First-principles data

A Hf atom (in C6H16HfN2; bonded to 2 N, and to 3 O of the surface) of the adsorbed product of the step O-H* + O-Hf(NEtMe)3* → (O)2Hf(NEtMe)2* + HNEtMe (earlier: Hf(NEtMe)4 binds at O-H and loses NEtMe as HNEtMe) on hydroxylated monoclinic HfO2 (001) facet with 7.6 μ-OH groups per nm² (surface concentration Γ = 0.95 nm⁻²) was studied in r2SCAN ΔSCF on r2SCAN+rVV10 geometries (remark: its lab check passed, but had no case like this; the product may have lower forms; less sure for a transition metal in a compound), where its Hf 4f7/2 relative binding energy (substrate line set to zero) equals -0.55 eV, its initial-state contribution to the Hf 4f7/2 core-level shift relative to the substrate peak equals -0.65 eV and its Hf 4f7/2 core-level shift from the substrate line (final-state part only) equals 0.10 eV.